Calculated properties

1. Ga3AlN4 (Pm): G0W0 from r2SCAN (with r2SCAN's spin-orbit coupling added) calculated minimum direct band gap (G0W0+SOC) 4.11 eV, calculated G0W0+SOC direct–fundamental gap difference 0.00 eV
2. AgMg2AlSe4 (I-42m): G0W0 from r2SCAN (with r2SCAN's spin-orbit coupling added) calculated minimum direct band gap (G0W0+SOC) 3.46 eV, calculated G0W0+SOC direct–fundamental gap difference 0.04 eV
3. arsenopyrite (iron arsenide sulfide): G0W0 from r2SCAN (with r2SCAN's spin-orbit coupling added) calculated minimum direct band gap (G0W0+SOC) 1.01 eV, calculated G0W0+SOC direct–fundamental gap difference 0.12 eV
4. CdZnS2 (P-4m2): G0W0 from r2SCAN (with r2SCAN's spin-orbit coupling added) calculated minimum direct band gap (G0W0+SOC) 2.85 eV, calculated G0W0+SOC direct–fundamental gap difference 0.00 eV
5. HfMo2O8 (C2/m): G0W0 from r2SCAN (with r2SCAN's spin-orbit coupling added) calculated minimum direct band gap (G0W0+SOC) 5.18 eV, calculated G0W0+SOC direct–fundamental gap difference 0.13 eV
6. Zn5SeS4 (I-4): G0W0 from r2SCAN (with r2SCAN's spin-orbit coupling added) calculated minimum direct band gap (G0W0+SOC) 3.38 eV, calculated G0W0+SOC direct–fundamental gap difference 0.00 eV
7. Mg2Zn3SeS4 (I-4m2): G0W0 from r2SCAN (with r2SCAN's spin-orbit coupling added) calculated minimum direct band gap (G0W0+SOC) 4.01 eV, calculated G0W0+SOC direct–fundamental gap difference 0.00 eV
8. Ga2GeTe2 (P3m1): G0W0 from r2SCAN (with r2SCAN's spin-orbit coupling added) calculated minimum direct band gap (G0W0+SOC) 1.02 eV, calculated G0W0+SOC direct–fundamental gap difference 0.00 eV
9. BaAl2Ti2O8 (P-3): G0W0 from r2SCAN (with r2SCAN's spin-orbit coupling added) calculated minimum direct band gap (G0W0+SOC) 7.53 eV, calculated G0W0+SOC direct–fundamental gap difference 0.17 eV
10. MgZrN2 (I41/amd): G0W0 from r2SCAN (with r2SCAN's spin-orbit coupling added) calculated minimum direct band gap (G0W0+SOC) 1.64 eV, calculated G0W0+SOC direct–fundamental gap difference 0.00 eV
11. Ba2SnTe3 (P-3m1): G0W0 from r2SCAN (with r2SCAN's spin-orbit coupling added) calculated minimum direct band gap (G0W0+SOC) 2.06 eV, calculated G0W0+SOC direct–fundamental gap difference 0.00 eV
12. MgHgSe2 (I-42d): G0W0 from r2SCAN (with r2SCAN's spin-orbit coupling added) calculated minimum direct band gap (G0W0+SOC) 1.87 eV, calculated G0W0+SOC direct–fundamental gap difference 0.00 eV
13. Bi2O2(SO4) (P21/c): G0W0 from r2SCAN (with r2SCAN's spin-orbit coupling added) calculated minimum direct band gap (G0W0+SOC) 5.15 eV, calculated G0W0+SOC direct–fundamental gap difference 0.17 eV
14. LiBiGe3Te5 (R3m): G0W0 from r2SCAN (with r2SCAN's spin-orbit coupling added) calculated minimum direct band gap (G0W0+SOC) 0.68 eV, calculated G0W0+SOC direct–fundamental gap difference 0.15 eV
15. CdGa2SnN4 (I-42m): G0W0 from r2SCAN (with r2SCAN's spin-orbit coupling added) calculated minimum direct band gap (G0W0+SOC) 1.34 eV, calculated G0W0+SOC direct–fundamental gap difference 0.00 eV
16. BaMgO2 (Cmcm): G0W0 from r2SCAN (with r2SCAN's spin-orbit coupling added) calculated minimum direct band gap (G0W0+SOC) 5.69 eV, calculated G0W0+SOC direct–fundamental gap difference 0.12 eV
17. Mg4ZnSe5 (R3m): G0W0 from r2SCAN (with r2SCAN's spin-orbit coupling added) calculated minimum direct band gap (G0W0+SOC) 3.52 eV, calculated G0W0+SOC direct–fundamental gap difference 0.00 eV
18. HfSeS (P3m1): G0W0 from r2SCAN (with r2SCAN's spin-orbit coupling added) calculated minimum direct band gap (G0W0+SOC) 2.58 eV, calculated G0W0+SOC direct–fundamental gap difference 0.92 eV
19. MgCdTe2 (P-4m2): G0W0 from r2SCAN (with r2SCAN's spin-orbit coupling added) calculated minimum direct band gap (G0W0+SOC) 2.62 eV, calculated G0W0+SOC direct–fundamental gap difference 0.00 eV
20. Mg5Se4S (Immm): G0W0 from r2SCAN (with r2SCAN's spin-orbit coupling added) calculated minimum direct band gap (G0W0+SOC) 3.63 eV, calculated G0W0+SOC direct–fundamental gap difference 0.06 eV
21. LiSrYS3 (C2/m): G0W0 from r2SCAN (with r2SCAN's spin-orbit coupling added) calculated minimum direct band gap (G0W0+SOC) 3.54 eV, calculated G0W0+SOC direct–fundamental gap difference 0.22 eV
22. BaAuO2 (C2/m): G0W0 from r2SCAN (with r2SCAN's spin-orbit coupling added) calculated minimum direct band gap (G0W0+SOC) 3.14 eV, calculated G0W0+SOC direct–fundamental gap difference 0.21 eV
23. TiNbSbO6 (Pna21): G0W0 from r2SCAN (with r2SCAN's spin-orbit coupling added) calculated minimum direct band gap (G0W0+SOC) 3.67 eV, calculated G0W0+SOC direct–fundamental gap difference 0.12 eV
24. Rb2Y2B2TeO10 (P21/c): G0W0 from r2SCAN (with r2SCAN's spin-orbit coupling added) calculated minimum direct band gap (G0W0+SOC) 6.04 eV, calculated G0W0+SOC direct–fundamental gap difference 0.02 eV
25. Ag2HgSiSe3S (Cm): G0W0 from r2SCAN (with r2SCAN's spin-orbit coupling added) calculated minimum direct band gap (G0W0+SOC) 1.33 eV, calculated G0W0+SOC direct–fundamental gap difference 0.05 eV
26. AgInSiSe4 (I-4): G0W0 from r2SCAN (with r2SCAN's spin-orbit coupling added) calculated minimum direct band gap (G0W0+SOC) 2.46 eV, calculated G0W0+SOC direct–fundamental gap difference 0.00 eV
27. wolframite-type InVO4 (P2/c): G0W0 from r2SCAN (with r2SCAN's spin-orbit coupling added) calculated minimum direct band gap (G0W0+SOC) 2.96 eV, calculated G0W0+SOC direct–fundamental gap difference 0.00 eV
28. ZnBeTe2 (P-4m2): G0W0 from r2SCAN (with r2SCAN's spin-orbit coupling added) calculated minimum direct band gap (G0W0+SOC) 2.94 eV, calculated G0W0+SOC direct–fundamental gap difference 0.29 eV
29. Mg2CdZnTe4 (I-42m): G0W0 from r2SCAN (with r2SCAN's spin-orbit coupling added) calculated minimum direct band gap (G0W0+SOC) 2.69 eV, calculated G0W0+SOC direct–fundamental gap difference 0.00 eV
30. Mg2TeSe (R3m): G0W0 from r2SCAN (with r2SCAN's spin-orbit coupling added) calculated minimum direct band gap (G0W0+SOC) 3.28 eV, calculated G0W0+SOC direct–fundamental gap difference 0.00 eV
31. NaAgTe (Pnma): G0W0 from r2SCAN (with r2SCAN's spin-orbit coupling added) calculated minimum direct band gap (G0W0+SOC) 1.29 eV, calculated G0W0+SOC direct–fundamental gap difference 0.00 eV
32. LiInS2 (R-3m): G0W0 from r2SCAN (with r2SCAN's spin-orbit coupling added) calculated minimum direct band gap (G0W0+SOC) 3.24 eV, calculated G0W0+SOC direct–fundamental gap difference 0.20 eV